First-principles data

V₂Mo₂C₃ (space group C2/m)
functional: PBEsol
density of states within about 0.2 eV of the Fermi energy: 0.503 states/eV per atom

LaRuNiGa₂ (100) surface (space group P4/nmm), 4.3 Å film
functional: HSE06
remark: doubtful
density of states within about 0.2 eV of the Fermi energy: 0.352 states/eV per atom